According to LAK on r²SCAN geometries, a Zn atom (bonded to 5 O at 2.04 to 2.17 Å) in amorphous In-Zn oxide (In:Zn = 1:3) (defect-free, quenched sample 3) (remark: such values missed their lab check; a learned potential made the glass) has a ⁶⁷Zn quadrupole coupling constant (C_Q) of 15.5 MHz.
At the LAK on r²SCAN geometries level, a Zn atom (bonded to 3 O; to 4 O without the defect; 2.38 Å from the defect) at an O vacancy holding one H (charge +1; as H on metal; the missing O was bonded to 1 Ga and 3 Zn; nearest metals Ga at 1.7 Å, Zn at 2.1 Å, Zn at 2.4 Å, Zn at 2.8 Å and Zn at 3.3 Å) in amorphous In-Ga-Zn oxide (In:Ga:Zn = 1:3:6) (remark: such values missed their lab check; a learned potential made the glass) shows a ⁶⁷Zn quadrupole coupling constant (C_Q) of 57.1 MHz.
According to LAK on r²SCAN geometries, a Zn atom (bonded to 4 O at 1.88 to 2.01 Å) in amorphous In-Ga-Zn oxide (In:Ga:Zn = 2:1:1) (defect-free, quenched sample 4) (remark: such values missed their lab check; a learned potential made the glass) has a ⁶⁷Zn quadrupole coupling constant (C_Q) of -24.4 MHz.
According to HSE06 on r²SCAN geometries, a Zn atom (bonded to 4 O; 3.77 Å from the defect) at an O vacancy (charge 0; the missing O was bonded to 1 Ga and 2 Zn; nearest metals Ga at 1.5 Å, Zn at 1.6 Å, Zn at 2.0 Å, Ga at 3.1 Å and Zn at 3.6 Å) in non-crystalline Ga-Zn oxide of metal composition Ga:Zn = 1:2 (remark: such values missed their lab check; a learned potential made the glass) has a ⁶⁷Zn quadrupole coupling constant (C_Q) of 25.4 MHz.
At the HSE06 on r²SCAN geometries level, a Zn atom (bonded to 4 O; 3.30 Å from the defect) at an O vacancy (charge 0; the missing O was bonded to 1 In, 1 Ga and 2 Zn; nearest metals Ga at 1.5 Å, Zn at 1.7 Å, In at 2.3 Å, Zn at 2.6 Å and Zn at 3.3 Å) in amorphous form of InGaZnO4 (remark: such values missed their lab check; a learned potential made the glass) shows a ⁶⁷Zn quadrupole coupling constant (C_Q) of 17.8 MHz.
At the HSE06 on r²SCAN geometries level, a Zn atom (bonded to 3 O; to 4 O without the defect; 2.38 Å from the defect) at an O vacancy (charge +2; the missing O was bonded to 1 Ga and 2 Zn; nearest metals Zn at 2.4 Å, Ga at 2.5 Å, Zn at 2.7 Å, Zn at 3.0 Å and Zn at 3.4 Å) in amorphous indium gallium zinc oxide with an atomic ratio of In:Ga:Zn = 5:1:3 (remark: such values missed their lab check; a learned potential made the glass; includes a lasting rearrangement of the glass) shows a ⁶⁷Zn quadrupole coupling constant (C_Q) of 57.1 MHz.
At the r²SCAN level, a Zn atom (bonded to 4 O; 3.61 Å from the defect) at interstitial H (charge +1; as a hydroxyl; nearest metals Ga at 2.3 Å, Zn at 2.4 Å, Zn at 2.5 Å, Zn at 2.6 Å and In at 3.1 Å) in amorphous indium gallium zinc oxide with an atomic ratio of In:Ga:Zn = 1:1:2 (remark: such values missed their lab check; a learned potential made the glass) shows a ⁶⁷Zn quadrupole coupling constant (C_Q) of 15.6 MHz and an EFG asymmetry parameter η of 0.66.
At the r²SCAN with semicore states level, a Zn atom (bonded to 4 O at 1.92 to 2.08 Å) in amorphous In-Ga-Zn oxide (In:Ga:Zn = 1:3:2) (defect-free, quenched sample 3) (remark: such values missed their lab check; a learned potential made the glass) shows a ⁶⁷Zn quadrupole coupling constant (C_Q) of 17.9 MHz.
At the LAK on r²SCAN geometries level, a Zn atom (bonded to 4 O at 1.86 to 2.05 Å) in amorphous indium gallium zinc oxide with an atomic ratio of In:Ga:Zn = 3:1:2 (melt-quench model no. 5, without defects) (remark: such values missed their lab check; a learned potential made the glass) shows a ⁶⁷Zn quadrupole coupling constant (C_Q) of -26.3 MHz.
According to LAK on r²SCAN geometries, a Zn atom (neighbours O at 1.91, 1.95 and 2.00 Å; H at 1.70 Å; nearest metal Ga at 2.85 Å; 1.7 Å from the defect) at an O vacancy holding one H (charge +1; as H on metal; the missing O was bonded to 1 Ga and 3 Zn; nearest metals Zn at 1.7 Å, Zn at 1.9 Å, Zn at 2.1 Å, Ga at 2.7 Å and In at 3.5 Å) in amorphous indium gallium zinc oxide with an atomic ratio of In:Ga:Zn = 1:2:1 (remark: such values missed their lab check; a learned potential made the glass) has a ⁶⁷Zn quadrupole coupling constant (C_Q) of 19.4 MHz and an EFG asymmetry parameter η of 0.84.
According to r²SCAN, a Zn atom (bonded to 4 O; to 5 O without the defect; 2.69 Å from the defect) at interstitial H (charge +1; as a hydroxyl; nearest metals Ga at 2.5 Å, Zn at 2.5 Å, Zn at 2.6 Å, Zn at 2.7 Å and In at 2.8 Å) in amorphous indium gallium zinc oxide with an atomic ratio of In:Ga:Zn = 1:1:4 (remark: such values missed their lab check; a learned potential made the glass) has a ⁶⁷Zn quadrupole coupling constant (C_Q) of 16.5 MHz and an EFG asymmetry parameter η of 0.71.
According to LAK on r²SCAN geometries, a Zn atom (neighbours O at 1.89, 1.95 and 2.01 Å; H at 1.71 Å; nearest metal Zn at 2.75 Å; 1.71 Å from the defect) at an O vacancy holding two H (charge 0; as two H on metals; the missing O was bonded to 1 In and 3 Zn; nearest metals Zn at 2.0 Å, Zn at 2.1 Å, In at 2.4 Å, Zn at 2.6 Å and Zn at 2.6 Å) in amorphous In-Zn oxide (In:Zn = 1:5) (remark: such values missed their lab check; a learned potential made the glass; the sign means little, as η is near 1) has a ⁶⁷Zn quadrupole coupling constant (C_Q) of 15.5 MHz and an EFG asymmetry parameter η of 0.98.
According to HSE06 on r²SCAN geometries, a Zn atom (bonded to 3 O; to 4 O without the defect; 2.76 Å from the defect) at interstitial H (charge -1; as a hydroxyl; nearest metals Zn at 2.5 Å, Zn at 2.5 Å, In at 2.5 Å, Zn at 2.6 Å and Zn at 2.8 Å) in non-crystalline In-Zn oxide of metal composition In:Zn = 1:2 (remark: such values missed their lab check; a learned potential made the glass; metals trap two of the electrons, and in HSE06 such forms are almost never as stable as charge +1) has a ⁶⁷Zn quadrupole coupling constant (C_Q) of 18.4 MHz.
According to LAK on r²SCAN geometries, a Zn atom (bonded to 4 O; 3.24 Å from the defect) at an O vacancy (charge +2; the missing O was bonded to 1 In and 3 Zn; nearest metals Zn at 1.9 Å, In at 2.1 Å, Zn at 2.2 Å, Zn at 3.1 Å and Zn at 3.2 Å) in non-crystalline In-Zn oxide of metal composition In:Zn = 1:1 (remark: such values missed their lab check; a learned potential made the glass) has a ⁶⁷Zn quadrupole coupling constant (C_Q) of 25.0 MHz.
At the HSE06 on r²SCAN geometries level, a Zn atom (bonded to 5 O; to 4 O without the defect; 2.54 Å from the defect) at interstitial H (charge -1; as a hydroxyl; nearest metals Zn at 2.4 Å, Zn at 2.5 Å, Zn at 2.5 Å, Ga at 2.7 Å and In at 2.8 Å) in amorphous In-Ga-Zn oxide (In:Ga:Zn = 5:1:6) (remark: such values missed their lab check; a learned potential made the glass; it may ionize in a larger cell; metals trap two of the electrons, and in HSE06 such forms are almost never as stable as charge +1; includes a lasting rearrangement of the glass; the sign means little, as η is near 1) shows a ⁶⁷Zn quadrupole coupling constant (C_Q) of -19.7 MHz.
According to LAK on r²SCAN geometries, a Zn atom (bonded to 4 O at 1.88 to 2.23 Å) in non-crystalline Ga-Zn oxide of metal composition Ga:Zn = 1:5 (melt-quench model no. 2, without defects) (remark: such values missed their lab check; a learned potential made the glass) has a ⁶⁷Zn quadrupole coupling constant (C_Q) of -30.8 MHz.